Calculated properties

compound & case & method & remark & adsorption energy (negative if bound) [eV] \\
\hline
adsorbed CH3OH on Mo(321) (cyclopentadienyl precoverage 2.4 nm⁻²) & supercell area of 1.67 nm² & RPBE//rev-vdW-DF2 & the same calculation in rev-vdW-DF2 missed its lab check on clean surfaces; the layer has a lower arrangement that the search missed & 0.16 \\
Si3H8* on Si-precovered Ni-terminated δ-Ni2Si(100) (cell axes ordered b < a < c, 13.4 Si per nm²) & supercell area of 1.05 nm² & optB88-vdW//rev-vdW-DF2 & the same calculation in rev-vdW-DF2 missed its lab check on clean surfaces & -0.72 \\